First-principles data

With PET-OMAD-S+D3(BJ) (machine-learned potential), we obtain for a 2D form of SbAsI6 (R3) (1 layer) a formation enthalpy of -0.51 eV/atom.

With HSE06@PBE, we obtain for BiTe (P-3m1) a theoretical E_LUMO − E_HOMO of 0.150 eV.

Calculations on GaAl2P2As (P3m1) with r2SCAN+D3(BJ) yield a theoretical largest E_g near the Fermi energy of 1.778 eV and a theoretical E_LUMO − E_HOMO of 1.778 eV.

Calculations on a neutral As-on-Ga antisite defect in indium gallium aluminum arsenide InGaAlAs3 (P3m1) (24-atom cell) with PBE yield an average outward displacement of the defect's nearest neighbors of 0.097 angstrom and a greatest distance moved by any host atom of 0.116 angstrom.

Calculations on a neutral vacancy on the Cd sublattice in magnesium cadmium zinc oxide MgCdZnO3 (P3m1) (24-atom cell, from the pure elements) with PET-OMat-S (machine-learned potential) yield a formation energy E_f of 3.31 eV.

With r2SCAN+D3(BJ)-ATM, we obtain for ScCu3In2O6 (C2/m) (remark: doubtful) a reciprocal of the direction-averaged inverse hole effective mass of 2.826 m₀.

When SnS2 (P-3m1) is measured, the ionisation energy is 6.44 eV (single crystal, 300 K, slight surface contamination, possible band bending, XPS). Calculations on a 2D form of 1T-tin disulfide (1 layer) with TPSS yield an IP of 6.82 eV.

Calculations on the zirconium titanium nitride ZrTiN (Cmmm) with PET-OMAD-S (machine-learned potential) yield a frequency of the lowest Γ-point optical mode (negative values denote imaginary frequencies) of 136.3 cm-1.

With PBE+D3(BJ), we obtain for bismuth oxide (0001) (R-3c) (6.9 Å film) (remark: doubtful: it includes the strain energy of another functional's geometry) a surface energy γ of 0.59 J m⁻².

With RPBE, we obtain for WN2 (P-6m2) a compression modulus of 348 GPa.

With PBE, we obtain for a Br substitutional on Se in Mg4SSeTe2 (Pm) (1 in 4) a substitutional energy of 1.27 eV.

Calculations on a neutral vacancy on the Ni sublattice (site 1 of 2) in cobalt nickel silicide CoNi4Si10 (Immm) (30-atom cell) with r2SCAN yield an electronic DOS in a window of about ±0.4 eV centered on the Fermi energy of 0.245 states/eV per atom.